DFT results

Q: What does r²SCAN with semicore states give for an O atom (bonded to 3 Ga at 1.85 to 2.02 Å) in a-InGaZnO$_4$ at a low density of 5.53 g/cm³ (quenched sample no. 8, free of defects) (remark: such values missed their lab check; a learned potential made the glass)?
A: The quadrupole coupling C_Q of ¹⁷O is 5.42 MHz.